Computed values

Within r²SCAN, the SiC(1 0 0) surface (Ama2, no. 40) (7.2 Å film) (remark: doubtful: it includes the strain energy of another functional's geometry) is found to have a surface energy of 0.63 J/m². Experimentally, SiC (hexagonal, P63mc) has a mean surface energy of 3 J/m².
A sheet of BiSbTe3 (R3m) (2 layers) was studied in PBE+D3(BJ), where its cleavage energy equals 0.47 J/m².